{"compound": "WC-type tantalum nitride", "system": "Y_{Ta} center, 1 in every 18 substituted", "method": "r²SCAN", "average DOS within approximately ±0.4 eV of the Fermi level [states/eV per atom]": 0.241}
{"compound": "Mg5Zn4Al4", "space_group": "P-1", "system": "neutral Al_{Zn} center, 26-site supercell", "method": "HSE06", "average DOS within approximately ±0.4 eV of the Fermi level [states/eV per atom]": 0.353}
{"compound": "Ta5WAl2C4", "space_group": "P-3m1", "system": "neutral W_{Ta} center (site 3 of 3), 48-site supercell", "method": "vdW-DF-cx", "average DOS within approximately ±0.4 eV of the Fermi level [states/eV per atom]": 0.333}
{"compound": "ZrFe6P4", "space_group": "P-6m2", "system": "neutral V_{Fe} center (4-fold site), 33-site supercell", "method": "HSE06", "average DOS within approximately ±0.4 eV of the Fermi level [states/eV per atom]": 0.275}
{"compound": "Cr23C6", "space_group": "Fm-3m", "system": "Mg substituting for Cr (4-fold site), 1 in 23", "method": "SCAN", "average DOS within approximately ±0.4 eV of the Fermi level [states/eV per atom]": 0.831}
{"compound": "Mg6ZnIn2", "space_group": "P-62m", "system": "neutral V_{Mg} center (12-fold site), 27-site supercell", "method": "r²SCAN+D3(BJ)", "average DOS within approximately ±0.4 eV of the Fermi level [states/eV per atom]": 0.377}
{"compound": "Ti10Sn7", "space_group": "P-31m", "method": "optB88-vdW", "average DOS within approximately ±0.4 eV of the Fermi level [states/eV per atom]": 0.929}
{"compound": "Y8Cu5AuZn2", "space_group": "I4/mmm", "method": "PBEsol", "average DOS within approximately ±0.4 eV of the Fermi level [states/eV per atom]": 0.744, "Voigt–Reuss–Hill shear modulus [GPa]": 37.89, "aggregate Young's modulus Y (VRH) [GPa]": 97.75, "highest zone-center phonon frequency of the computed cell [cm^-1]": 170.4, "energy of mixing ΔE_mix (reference states: Y4Au3Zn and Y4Cu3Zn, both in space group P4/mmm) [meV per atom]": 1.307, "Hill-averaged Poisson ratio": 0.290}
{"compound": "Sc7CBr12", "space_group": "R3", "system": "Se_{Br} center (site 3 of 4), 1 in every 24 substituted", "method": "PBEsol", "average DOS within approximately ±0.4 eV of the Fermi level [states/eV per atom]": 0.421}
{"compound": "SrGa6", "space_group": "P4/mmm", "method": "HSE06", "average DOS within approximately ±0.4 eV of the Fermi level [states/eV per atom]": 0.241}
{"compound": "Ti3IrRh2", "space_group": "P4/mmm", "system": "Mn substituting for Ti (next to 4 Ir, 4 Rh and 4 Ti), 1 in 12", "method": "r²SCAN", "average DOS within approximately ±0.4 eV of the Fermi level [states/eV per atom]": 0.811, "spin polarization near the Fermi level [%]": -9.90, "maximum local spin moment [μB]": 4.033}
{"compound": "ZrCuSn", "space_group": "P31m", "method": "GAM", "average DOS within approximately ±0.4 eV of the Fermi level [states/eV per atom]": 0.492}
{"compound": "Hf2Pd3Ag", "space_group": "P4mm", "system": "neutral Hf_{Pd} center (next to 1 Ag, 5 Hf and 4 Pd), 24-site supercell", "method": "HSE12s", "average DOS within approximately ±0.4 eV of the Fermi level [states/eV per atom]": 0.398}
{"compound": "MgRhNiIn", "space_group": "F-43m", "system": "neutral In_{Ni} center, 32-site supercell", "method": "r²SCAN", "average DOS within approximately ±0.4 eV of the Fermi level [states/eV per atom]": 0.455}
{"compound": "MnFe3Ni8", "space_group": "F222", "system": "Pt substituting for Fe (next to 12 Ni), 1 in 9", "method": "v2-sregTM", "average DOS within approximately ±0.4 eV of the Fermi level [states/eV per atom]": 0.889, "spin polarization near the Fermi level [%]": -53.93, "net μ_spin per cell [μB]": 48.67, "maximum local spin moment [μB]": 3.296}
{"compound": "VIrO5", "space_group": "C2/c", "system": "neutral Vac_{O} center (site 2 of 3), 28-site supercell", "method": "PBEsol", "average DOS within approximately ±0.4 eV of the Fermi level [states/eV per atom]": 0.462}